Formula, Symmetry, System, Theory, Result
orthorhombic Zr₃MgN, Pmmm, -, r²SCAN, maximum distance from Zr to its first-shell neighbors 2.251 Å
monoclinic SnZrHfS₆, Cm, +1% biaxial strain in the (001) plane, r2SCAN+D3(BJ), maximum distance from Zr to its first-shell neighbors 2.663 Å; out-of-plane strain ε_⊥ for the (001) orientation -0.613 %